First-principles data

We ran RPBE on r2SCAN geometries on Cr solute in zirconium carbide (ZrC) (space group Fm$\bar{3}$m, cubic) (rich limits set by the pure elements or spontaneous vacancies, ignoring other compounds) (remark: the same calculation in r2SCAN missed its lab check; this route is in doubt) and found that its activation energy for Zr-vacancy-mediated diffusion at equilibrium under Zr-rich conditions, referenced to the most stable site is 9.91 eV and its Q (V_Zr mechanism, equilibrium, C-rich, from the most stable site) is 9.03 eV.